| crystal | symmetry | case | theory | remark | result |
|---|---|---|---|---|---|
| diamond cubic Si | Fd-3m | S on Si's site, charge +1, spin 1/2, about Td symmetry, nucleus: Si with 4 Si at 2.36 Å, 6.59 Å from the atom with the most spin, mean of 12 alike | r²SCAN on HSE06 geometries | the isotropic part lacks core polarization | isotropic ²⁹Si hyperfine coupling a -3.19 MHz; axial ²⁹Si hyperfine coupling b (A∥ = a + 2b) 0.01 MHz |
| alpha-quartz GeO2 | P3121 | Al on Ge's site next to N on O's site, in its lowest form at each charge | DD-r²SCAN | the pair may not be bound; not checked against measurements | relaxation volume (charge -1, Fermi level at the valence band top) 4.9 Å³; relaxation volume (charge -1, Fermi level at the conduction band bottom) -2.7 Å³ |